| formula | symmetry | system | theory | remark | result |
|---|---|---|---|---|---|
| Nb2S3Se | Pm, no. 6 | - | HSE06+D3(BJ) | - | atomic volume 18.7 A^3/atom |
| TiNb2AlC3 | R3m | - | DFT-PBEsol | - | atomic volume 11.7 A^3/atom |
| FrLuSe2 | R-3m, no. 166 | - | r²SCAN+D3(BJ)-ATM | - | wavenumber of the lowest-lying optical phonon at the Brillouin zone centre (negative if imaginary) 45.17 cm⁻¹; mean electronic dielectric constant ε_∞ 5.345; static refractive index n(0) averaged over directions 2.312; optical anisotropy Δn (n_e − n_o) -0.116 |
| SrSnTeO6 | P312, no. 149 | - | mBJ | - | CBM effective mass 0.61 m₀ |
| Cu2YGaS4 | I-4, no. 82 | - | DFT-r2SCAN | without LO-TO splitting | ω_max(Γ) 341 cm⁻¹ |
| RbRhS2 | R3m, no. 160 | - | MS1 | - | CBM effective mass 0.48 m₀ |
| IrCoAl2 | Fm-3m | - | PBEsol+DMFT | - | calculated electronic band gap 0.00 eV |
| VCoGa2 | P4/mmm, no. 123 | - | DFT-HSE06 | - | elastic Debye temperature θ_D 478.1 K |
| CaLa2Ga3 | P4/mmm, no. 123 | under uniaxial strain of -2.4% in the [001] direction | DFT-r2SCAN | - | average lateral strain 0.930 % |
| SrCa2Al2As4 | C2/m, no. 12 | - | WC | doubtful | hole eff. mass (directional harmonic avg.) 0.533 m₀ |
| Ba2CaPbTe4 | P2/m, no. 10 | - | DFT-r2SCAN | - | wavenumber of the lowest-lying optical phonon at the Brillouin zone centre (negative if imaginary) 38.19 cm⁻¹; mean electronic dielectric constant ε_∞ 7.066; static refractive index n(0) averaged over directions 2.658 |
| VRhSb | F-43m | - | TM | - | near-Fermi-level density of states (DOS, window half-width ≈ 0.2 eV) 0.791 states/eV per atom; average v_F 1.797 10⁵ m/s; degree of spin polarisation around E_F 99.96 %; largest local magnetic moment (spin contribution) 1.099 μB |